| formula | space group | case | method | result |
|---|---|---|---|---|
| CuGeSi2Sr2(012) | Fmmm, No. 69 | - | r2SCAN meta-GGA | work function 3.40 eV |
| Hf2ZnN (hafnium zinc nitride) | Cmcm, No. 63 | (130)-oriented surface | r2SCAN+rVV10 | surface energy 2.23 J m⁻² |
| Sc5Se6 (scandium selenide) | C2/m, No. 12 | - | r2SCAN meta-GGA | intraband plasma energy at the r2SCAN level 3.91 eV; r2SCAN resistivity of a square wire of width 8 nm at room temperature 50.3 μΩ·cm; phonon-limited resistivity at 77 K from the Ziman formula (r2SCAN) 4.97 μΩ·cm; r2SCAN Drude scattering time τ at room temperature 9.0 fs; phonon-limited (1/ρ)(dρ/dT) at room temperature from r2SCAN 0.368 % per K; ratio of the largest to the smallest principal resistivity calculated with r2SCAN 1.44 |
| magnesium cobaltite (MgCo2O4) | Fd-3m, No. 227 | (100)-oriented surface, spin-paired calculation | r2SCAN meta-GGA | surface energy 1.59 J m⁻² |
| Be2TeSe | I-42d | - | r2SCAN+rVV10 | bulk modulus B 70 GPa |
| RbCaZrF7 (rubidium calcium zirconium fluoride) | Cmcm, No. 63 | - | Meep, on r2SCAN with the gap of HSE06 | flat-lens zone efficiency at λ = 365 nm 13.9 % |
| Hf3TiIn2C2 (hafnium titanium indium carbide) | P3m1, No. 156 | - | DFT (PBEsol) | electron-phonon resistivity at 300 K 12.2 μΩ·cm |
| Sr2Rh6P5 (strontium rhodium phosphide) | I4/mmm, No. 139 | - | r2SCAN meta-GGA | intraband plasma energy at the r2SCAN level 3.67 eV; r2SCAN resistivity of a square wire of width 8 nm at room temperature 40.9 μΩ·cm; phonon-limited resistivity at 77 K from the Ziman formula (r2SCAN) 5.09 μΩ·cm; r2SCAN Drude scattering time τ at room temperature 10.9 fs; phonon-limited TCR at room temperature 0.372 % per K; ratio of the largest to the smallest principal resistivity calculated with r2SCAN 2.32 |